Calculations on Sc4Hf3NbN8 [R-3m] with DFT-r2SCAN yield an electrons per atom (filled shells, N 2p) of 4.2 and a band centre from the Fermi level (filled shells, N 2p) of -5.01 eV.
Calculations on Sr3CaRh8 [R3m] with DFT-r2SCAN yield an electrons per atom (filled shells, Rh 4d) of 8.5 and a band centre from the Fermi level (filled shells, Rh 4d) of -2.04 eV.
Calculations on ScIr6Ga5 [Immm] with DFT-r2SCAN yield an electrons per atom (filled shells, Sc 3d) of 1.9, a band centre from the Fermi level (filled shells, Sc 3d) of -3.90 eV, an electrons per atom (filled shells, Ir 5d) of 8.1, a band centre from the Fermi level (filled shells, Ir 5d) of -3.76 eV, an electrons per atom (filled shells, Ga 4s) of 1.0 and a band centre from the Fermi level (filled shells, Ga 4s) of -8.80 eV.
With r2SCAN+rVV10, we obtain for PSeCl9 [Ima2] an electrons per atom (filled shells, P 3p) of 1.8, an electrons per atom (filled shells, Se 4p) of 3.0, an electrons per atom (filled shells, Cl 3p) of 5.2 and a band centre from the valence band top (filled shells, Cl 3p) of -2.62 eV.
With DFT-r2SCAN, we obtain for MnPd12Cu6 [R-3] an electrons per atom (filled shells, Mn 3d) of 5.4, a band centre from the Fermi level (filled shells, Mn 3d) of -2.95 eV, an electrons per atom (filled shells, Pd 4d) of 9.4, a band centre from the Fermi level (filled shells, Pd 4d) of -2.61 eV, an electrons per atom (filled shells, Cu 3d) of 9.8 and a band centre from the Fermi level (filled shells, Cu 3d) of -2.09 eV.
With DFT-r2SCAN, we obtain for La3CoGa3 [C2/m] an electrons per atom (filled shells, Ga 4s) of 1.2, a band centre from the Fermi level (filled shells, Ga 4s) of -6.14 eV, an electrons per atom (filled shells, Ga 4p) of 2.2 and a band centre from the Fermi level (filled shells, Ga 4p) of -1.78 eV.
With DFT-r2SCAN, we obtain for W3RhB3 [Cmcm] an electrons per atom (filled shells, W 5d) of 4.9, a band centre from the Fermi level (filled shells, W 5d) of -3.81 eV, an electrons per atom (filled shells, Rh 4d) of 8.1, a band centre from the Fermi level (filled shells, Rh 4d) of -3.99 eV, an electrons per atom (filled shells, B 2p) of 2.5 and a band centre from the Fermi level (filled shells, B 2p) of -5.53 eV.
Calculations on Sc6Rh7Ga16 [Fm-3m] with DFT-r2SCAN yield an electrons per atom (filled shells, Sc 3d) of 1.9, a band centre from the Fermi level (filled shells, Sc 3d) of -2.13 eV, an electrons per atom (filled shells, Rh 4d) of 8.4, a band centre from the Fermi level (filled shells, Rh 4d) of -3.06 eV, an electrons per atom (filled shells, Ga 4s) of 1.1 and a band centre from the Fermi level (filled shells, Ga 4s) of -7.21 eV.